{"formula": "Au2 Ga1 In1", "sg": "P6_3/mmc", "xc": "DFT-r2SCAN", "density [g/cm³]": 11.58, "cohesive energy [eV/atom]": 3.19, "states at Fermi level [per eV per atom]": 0.36}
{"formula": "B2 Lu1 Ni2", "sg": "I4/mmm", "case": "no spin", "xc": "DFT-r2SCAN", "volume [Å³ per atom]": 10.7}